Simulation summary

compound & system & functional & remark & Bader effective charge of the reacting Ga atom at the reaction's saddle point [e] & Bader effective charge of the reacting As atom at the reaction's saddle point [e] & Bader effective charge of the reacting C atom at the reaction's saddle point [e] & Bader effective charge of the reacting F atom at the reaction's saddle point [e] \\
\hline
bare GaAs(110) slab & etch step CH3F(g) → CH3 (on 1 As) + F (on 1 Ga) (CH3F breaking its C-F bond), simulation box with 1.35 nm² in-plane area & r2SCAN+rVV10 & charges from the smooth valence density & 0.91 & -0.62 & 0.06 & -0.65 \\